PbSr2BaO5 (P-42m, no. 111) by rev-vdW-DF2 (remark: doubtful: it includes the strain energy of another functional's geometry) => energy of mixing from Ba3PbO5 and Sr3PbO5 in the P-43m structure 3.800 meV/atom